Computed values

SiP2O7 (silicon diphosphate) (space group P63/m), relaxed from P63 by GGA-PBEsol => ΔH_f -2.4 eV/atom